Calculated properties

compound	functional	remark	activation energy relative to the separately adsorbed reactants [eV]
conversion of adsorbed Ru(C2H5) and adsorbed oxygen into adsorbed Ru(C2H4) and adsorbed OH on Ru(10-15)	RPBE//rev-vdW-DF2	-	1.21
reaction MoCp2Cl2* + AlH2* → MoCp2Cl* + AlH2Cl* on Mo(110)	rev-vdW-DF2	this method missed its lab check; the path may rise further; the barrier may be far too high, as the path may not begin at the reactant's lowest pose; only an estimate, as no saddle converged	0.94